First-principles data

We ran HSE on BaGeBr6 (space group Fm-3m) and found that its formation energy from the elements is -1.11 eV atom⁻¹.

We ran GGA-PBEsol on Sc4PdAu2Ga intermetallic (space group R-3m) and found that its formation energy from the elements is -0.80 eV atom⁻¹.

When CdHgSeTe (space group P3m1) is calculated with GGA-PBEsol, the formation energy from the elements is -0.30 eV atom⁻¹.

We ran r2SCAN-L on the tin molybdenum sulfide SnMo2S8 (space group C2/m) (remark: doubtful: it includes the strain energy of another functional's geometry) and found that its formation energy from the elements is -0.30 eV atom⁻¹.

We ran vdW-DF3-opt2 on the rubidium yttrium bismuth sulfide Rb2YBiS4 (space group P2/m) and found that its formation energy from the elements is -1.50 eV atom⁻¹.

We ran r²SCAN on Ge5Si8C (space group R3m) and found that its formation energy from the elements is 0.19 eV atom⁻¹.

We ran DFT-LDA on Zn6CTeCl6 (space group P4/mmm) and found that its formation energy from the elements is -0.49 eV atom⁻¹.

When In7P2As2Sb3 (space group R3m) is calculated with r²SCAN, the formation energy from the elements is -0.27 eV atom⁻¹.

When HfSnSe2Te2 (space group Cm) is calculated with r2SCAN+D3(BJ), the formation energy from the elements is -0.74 eV atom⁻¹.

We ran GGA-PBEsol on Ti2Nb3Ru5 intermetallic (space group P4/mmm) and found that its formation energy from the elements is -0.41 eV atom⁻¹.

We ran DFT-LDA on In5GaAs3Sb3 (space group Pmm2) (remark: doubtful: it includes the strain energy of another functional's geometry) and found that its formation energy from the elements is -0.14 eV atom⁻¹.

We ran PET-OMat-S (machine-learned potential) on WNiRu3 intermetallic (space group Cm) and found that its formation energy from the elements is 0.04 eV atom⁻¹.

We ran BEEF-vdW on La3Rh4Ga4 (space group Immm) and found that its formation energy from the elements is -0.79 eV atom⁻¹.

When TiSTe (space group P2/m) is calculated with rVV10, the formation energy from the elements is -1.04 eV atom⁻¹.

We ran GGA-PBEsol on FeIr4AgGa2 (space group P4/mmm) and found that its formation energy from the elements is -0.05 eV atom⁻¹.

We ran DFT-LDA on Pb3Hg3SeTe5 (space group Cm) (remark: doubtful: it includes the strain energy of another functional's geometry) and found that its formation energy from the elements is -0.16 eV atom⁻¹.